Simulation summary

We ran r2SCAN on r2SCAN+rVV10 geometries on a surface Rh atom (bonded to H and 9 Rh, and to Si of the adsorbate; 0.1 Å above the adsorbate-free surface's top heavy atom; one of 3 alike) beside reacted SiH3(NMe2) (split into C2H6NSi (on Rh) and 3 × H (on Rh)) on pristine Rh(111) (adsorption density 1.01 nm⁻²) (remark: other products may be lower) and found that its Q_Bader of Rh (ground state) is -0.34 e and its Rh Bader charge (core-hole state, incl. hole charge) is -0.38 e.